DFT results

formula & space group & system & method & remark & result \\
\hline
IrBa4O6 & R-3c, rhombohedral & rubidium-on-barium substitution (8-fold site), 1 in every 16 substituted & r²SCAN+rVV10 & - & net spin moment of the cell 5 μB; largest spin moment on one atom 0.697 μB \\
AgScCs2F6 & Fm-3m, cubic & neutral silver interstitial, calculated in a cell of 40 atoms & PBEsol & - & net spin moment of the cell 0.926 μB; largest spin moment on one atom 0.103 μB \\
In2ZnSiO6 & R-3, rhombohedral & iron-on-silicon substitution, 1 in every 4 substituted & SCAN & - & net spin moment of the cell 2 μB; largest spin moment on one atom 1.705 μB \\
tetragonal spinel GeCu2O4 & - & nickel-on-copper substitution, 1 in every 8 substituted & BEEF-vdW & not the ground state; doubtful: the moment doesn't fit the electron count, so bands are partly filled on this k-mesh & net spin moment of the cell 7.677 μB; largest spin moment on one atom 1.479 μB \\
FePdCl4 & I-4, tetragonal & neutral chlorine vacancy, calculated in a cell of 24 atoms & HSE06 & - & net spin moment of the cell 17 μB; largest spin moment on one atom 3.577 μB \\
LuYF6 & Fm-3m, cubic & neutral fluorine vacancy, calculated in a cell of 32 atoms & LAK & doubtful & net spin moment of the cell 0.000 μB; largest spin moment on one atom 0.000 μB \\
cadmoselite (CdSe) & - & niobium-on-cadmium substitution, doped with 25% niobium & AM05 & doubtful: the moment doesn't fit the electron count, so bands are partly filled on this k-mesh & net spin moment of the cell 2.385 μB; largest spin moment on one atom 1.284 μB \\
Tl2Y2SSe3 & P3m1, trigonal & neutral yttrium vacancy (next to 6 Se), calculated in a cell of 32 atoms & DD-r²SCANH & doubtful & net spin moment of the cell 0.999 μB \\
CdBeO2 & I-42d, tetragonal & nitrogen-on-oxygen substitution, doped with 5% nitrogen & PBEsol & - & net spin moment of the cell 1 μB; largest spin moment on one atom 0.453 μB \\
hexagonal LiO & P63/mmc & As substituting for O, 2.78% As & r2SCAN & - & net spin moment of the cell 1 μB; largest spin moment on one atom 0.169 μB \\
SbS & P-3m1, trigonal & silicon-on-antimony substitution (site 2 of 3), 1 in every 24 substituted & rVV10 & - & net spin moment of the cell 0.923 μB; largest spin moment on one atom 0.172 μB \\
Sc2BiSbTe6 & Cm & neutral Sc interstitial, 30-atom cell & SCAN+rVV10 & doubtful: the moment doesn't fit the electron count, so bands are partly filled on this k-mesh & net spin moment of the cell 2.555 μB; largest spin moment on one atom 0.291 μB \\